the bcc Mo(110) / about 4 Å of melt-quenched MoO3 / bcc Mo(110) junction, the lowest in energy of 3 small samples, listed from the bottom up, close-packed rows parallel | DFT-PBEsol (remark: the same calculation in r2SCAN missed its lab check; a learned potential made the glass; the film has reacted with the leads) | W_sep (rigid) at the weakest rigid cut: 3.03 J m⁻² | relaxed separation work at the cut weakest under rigid separation: 1.70 J m⁻² | unrelaxed separation work between the underlying Mo and the MoO3: 7.00 J m⁻² | rigid work of separation between the MoO3 and the upper Mo: 7.40 J m⁻²
F-terminated m-HfO2(-111) (18.3 F nm⁻²), ligand transfer F* + Zn(C2H5)2 → C2H5* + ZnF(C2H5), which hands C2H5 to a top Hf atom (originally bonded to 5 F and 3 O), surface unit cell of 1.31 nm² | RPBE//r2SCAN+rVV10 (remark: r2SCAN+rVV10 missed its lab check on barriers; a higher saddle may lie on the way; the starting site has a lower form; the surface is metastable, as it has a lower form) | activation barrier relative to the adsorbed state: 0.30 eV | ΔE_TS (relative to the separated reactants): 0.68 eV | reverse activation barrier relative to the adsorbed products: 0.05 eV | E_a,overall (largest rise from any state to a later one, incl. desorption): 1.30 eV
HCl attack on a SiF3-OSiH3 cluster representing SiO2 with Si–O bond rupture in aqueous medium, explicit solvation by 3 extra waters, 1 molar etchant in preassociated form, associative channel | ωB97M-V/SMD//B3LYP-D4 (remark: this method missed its lab check) | electronic energy of the adduct (third intermediate) referenced to the infinitely separated reactants: -20.1 kJ/mol | electronic energy of the fourth transition state relative to the separated reactants (Si-O breaks and H transfer): 15.4 kJ/mol | electronic energy of the exit-channel complex relative to the separated-reactant asymptote: -4.3 kJ/mol
a-SiCN:H (21 at.% H, Si46N32C26H28), reaction Si-H + H2O → Si-OH + H2 of one molecule with one Si-H bond, averaged over 3 representative bonds | PBE0-D3(BJ) on r2SCAN+rVV10 geometries (remark: barely checked against measurements; the glass is a bond-switching model; this glass's gap and easiest reactions may be those of defects; probably about 0.2 eV too low, to judge by coupled cluster on molecules; many such bonds gave no path) | transition-state energy relative to the gas-phase molecule and pristine glass: 1.52 eV | activation energy relative to the molecule's lowest-energy state next to the bond: 1.94 eV
CH2NC(CH3)NCH on Ni-terminated δ-Ni2Si(100), indexed with b < a < c | RPBE//rev-vdW-DF2 (remark: the same calculation in rev-vdW-DF2 missed its lab check) | ΔE_form with CH4, NH3 and H2 gases as the energy reference: 6.99 eV
amorphous In-Ga oxide (In:Ga = 3:1), O atom (bonded to 2 In and 1 Ga; 2.78 Å from the defect) at interstitial H (charge +1; as a hydroxyl; nearest metals In at 2.5 Å, In at 2.7 Å, In at 2.7 Å, In at 2.9 Å and In at 3.0 Å) | DFT-r2SCAN (remark: not checked against measurements; a learned potential made the glass; includes a lasting rearrangement of the glass; without the cell's charged background, about 0.2 eV higher per unit of positive charge; with the core hole its sign may differ) | initial-state O 1s core-level binding energy shift relative to the O average in the defect-free film: -0.59 eV | ΔE_B(O 1s, initial state) with respect to the same site in the defect-free cell: 0.14 eV
SiO2/4H-SiC structure with polar interfaces, interstitial H (charge -1; 0.6 Å into the amorphous SiO2 from the interface at the Si face (0001) of 4H-SiC; nearest its centre are H at 0.0 Å, Si at 1.5 Å and O at 2.7 Å) in a stack | PBEsol on HSE06 geometries (remark: atoms' shifts narrowly missed their lab check; one small model of the interface) | defect-induced initial-state Si 2p core-level shift for one atom 1.5 Å from the defect center: -0.90 eV | defect-induced initial-state O 1s core-level shift for one atom 2.7 Å from the defect center: -0.36 eV | defect-induced initial-state Si 2p core-level shift for one atom 2.7 Å from the defect center: -0.34 eV | defect-induced initial-state C 1s binding-energy shift for one atom 2.7 Å from the defect center (lower-valued of 2 site types at that distance): -0.67 eV | defect-induced initial-state C 1s binding-energy shift for one atom 2.7 Å from the defect center (higher-valued of 2 site types at that distance): 0.11 eV | defect-induced initial-state C 1s core-level shift for one atom 2.8 Å from the defect center: -0.64 eV
the reaction CH3C(CH3)NH2* → CH3C(CH3)NH* + H* on Rh(111) | optB88-vdW//rev-vdW-DF2 (remark: the same calculation in rev-vdW-DF2 missed its lab check) | barrier height from the adsorbed reactant to the transition state: 1.28 eV
hexagonal lanthanum sesquioxide (No. 164), zinc substitutional on lanthanum (Zn_La), total magnetic moment 3 μB for q = +2 and 2 μB for q = +1 | DFT-r2SCAN (remark: the same atoms are lower as another defect; the spin is unsure; one charge would lose its carrier to a band; the host itself traps this carrier about as well; this method missed its lab check) | trap level E_t − E_v (2+/+): -0.08 eV | trap depth E_c − E_t (2+/+): 4.31 eV
BH3(OH2)⁺ → H⁺ + BH2(OH2) in the gas phase | ωB97M-V//ωB97X-D3(BJ) (remark: not checked against measurements) | energy of dissociation at 0 K: 8.42 eV
Mo(321) with adsorbed Al(CH3)F2 | rev-vdW-DF2 (remark: this method missed its lab check) | adsorption energy, with more negative values meaning stronger binding: -2.40 eV | E_form using solid Al and CH4, HF and H2 gases as references: -4.45 eV
gaseous TaFCl⁻, triplet, anion of: chlorofluorotantalum | ωB97X-D3(BJ) (remark: a ground state's spin is unsure) | zero-point energy: 0.066 eV
wurtzite Al0.75Sc0.25N containing 8.33 at.% yttrium relative to total cations, (0001) thin film, in-plane biaxial strain 0%, one Al32Sc12Y4N48 quasirandom supercell, homogeneous ferroelectric switching along the path through the planar h-BN-like configuration | DFT-PBEsol (remark: not checked against measurements) | ferroelectric switching barrier: 230.3 meV per formula unit | relative energy of the reversed state (initial state = 0, dopants not redistributed): 12.7 meV per formula unit
amorphous InGaZnO4 (a-InGaZnO4), O atom (bonded to 1 In and 2 Ga; 3.17 Å from the defect) at an O vacancy holding one H (charge +1; as H on metal; the missing O was bonded to 3 In and 1 Ga; nearest metals In at 1.9 Å, In at 2.1 Å, Ga at 2.4 Å, In at 2.4 Å and Ga at 3.3 Å) | HSE06 on r2SCAN geometries (remark: such values missed their lab check; a learned potential made the glass; includes a lasting rearrangement of the glass) | electric quadrupole coupling constant C_Q of the O-17 nucleus: 5.22 MHz
originally bare MgO(100) in which 8.5 O per nm² were replaced by 2 F apiece, surface unit cell of 1.41 nm² | r2SCAN+rVV10 (remark: a rebuilt layer, which a real surface needn't reach; from a provisional projection) | ⟨ICOHP⟩ of intact Mg–O back bonds, before modification, surface Mg sites taking up 1 added F: -1.41 eV | ⟨ICOHP⟩ of intact Mg–O backbonds, after modification, surface Mg with 1 added F: -1.45 eV
perovskite (BaTiO3)_8 containing 7 substitutional Zr at Ti positions, single SQS cell clamped at its stress-free shape and volume, P1 space group, pseudocubic setting with a ≤ b ≤ c, one domain, T = 0 K | DFT-PBEsol (remark: not checked against measurements; functionals disagree on whether it's polar; seems to include a switch that may be irreversible; the cell is polar, so this may be a frozen ferroelectric's response) | a-axis relative permittivity between −1 and +1 MV/cm: 112 | induced dipole moment per unit volume along a at 1 MV/cm (stiffer bias polarity): 7.06 μC cm⁻² | energy-storage density W at E = 1 MV/cm (E ∥ a, stiffer sense): 3.11 J/cm³ | induced polarization along the a axis at 1 MV/cm for the softer field polarity: 12.60 μC cm⁻² | energy storage density at 1 MV/cm along the a axis, in the softer sense: 2.72 J/cm³
Si(100)-(2×1), with one H on each dimer atom, Si2H6 adsorbed, 1.18 nm² cell | rev-vdW-DF2//r2SCAN+rVV10 (remark: not checked against measurements) | non-dissociative adsorption energy (negative if bound): -0.36 eV
amorphous TiO2 surface with an OH density of 4.1 nm⁻², reaction O-[C5H13O2Si]* + MoO2Cl2 → O-MoOCl2(O[C5H13O2Si])* at a full inhibitor layer of trimethoxy(propyl)silane (bound by Si(nPr)(OMe)3 + H* → SiC5H13O2* + CH4O; 2.0 per nm²), less one molecule per cell,, 1.46 nm² surface unit cell | r2SCAN+rVV10 (remark: not checked against measurements; from a constrained structure, not a true saddle; one patch of a glass that a learned potential made) | saddle-point energy relative to the isolated reactants: -0.20 eV | activation energy from the adsorbed state: 1.04 eV
a-In-Ga-O (cation ratio In:Ga = 2:1), metal atom (of those within 4 Å) whose 1s level changes most at interstitial H (charge +1) | LAK on r2SCAN geometries (remark: such values missed their lab check, which had only other elements; a learned potential made the glass; some sites include a lasting rearrangement of the glass) | mean absolute nuclear quadrupole coupling constant C_Q of indium-115 across 6 sites where that atom is indium: 237 MHz | min. absolute ¹¹⁵In QCC (C_Q, 6 In sites): 141 MHz | ¹¹⁵In nuclear quadrupole coupling constant C_Q (absolute value, maximum over 6 indium sites): 356 MHz | standard deviation (1σ) of the magnitude of the ¹¹⁵In quadrupolar coupling constant C_Q over 6 In sites: 88 MHz
Ru-site S at the commensurate RuAl(110)/TiN(111) heterointerface, N-terminated on the TiN side, substitutional on Ru (0.9 Å from the interface plane, one solute per 1.64 nm²), 13:21 commensurate cells, misorientation 11.3°, TiN strains 1.7% and -1.2% | DFT-r2SCAN (remark: not checked against measurements; an idealized interface, with no sites tried inside the TiN) | segregation energy relative to a substitutional site in bulk RuAl (negative = favorable segregation): -1.31 eV
a-In-Zn-O (cation ratio In:Zn = 1:1), In atom (bonded to 5 O; 3.80 Å from the defect) at an O vacancy (charge +2; the missing O was bonded to 1 In and 3 Zn; nearest metals Zn at 2.3 Å, Zn at 2.3 Å, Zn at 2.5 Å, In at 2.5 Å and Zn at 3.0 Å) | DFT-r2SCAN (remark: such values missed their lab check, which had only other elements; a learned potential made the glass) | ¹¹⁵In quadrupolar coupling constant C_Q: -259 MHz | EFG asymmetry parameter η: 0.49
the aqueous cleavage of the Sn-O bond of Sn(OH)3-OSn(OH)3 (a cluster model of SnO2) by oxalic acid, 3 further explicit waters, etchant at 1 mol/L, a path on which the metal first binds the new group | ωB97M-V/C-PCM//B3LYP-D4 (remark: this method missed its lab check; rough, as its top isn't a saddle; the metal has fewer neighbors than in many solids, so may react far more easily than its film; the metal may hold too few waters; ωB97M-V's barriers on metals are below measured ones; forms with a further bridge, which can be much lower, were left out) | Gibbs free energy of activation ΔG‡ at 25 °C for the greatest climb from the reactants or any previously reached minimum: 51.6 kJ/mol | base-10 logarithm of the per-bond Eyring rate in s⁻¹ at 25 °C and an etchant concentration of 1 mol L⁻¹: 3.8
gas-phase dissociative electron attachment e⁻ + SnCp(OH) → Sn(OH) + Cp⁻ | PBE0-D3(BJ)//ωB97X-D3(BJ) (remark: not checked against measurements) | 0 K thermochemical limit for the reaction: 0.93 eV
β-carborundum, gallium substitutional on carbon (Ga_C), q = -1 | DFT-HSE06 | isotropic on-site force constant of Ga: 24.9 eV/Å²